According to SevenNet-0 (machine-learned potential), CdOS5Zn5 [#156] (remark: doubtful: the cell and its end members may not have kept one structure) has an E_mix (ref. CdZn5O6 and CdZn5S6, both P3m1) of 64.46 meV atom⁻¹.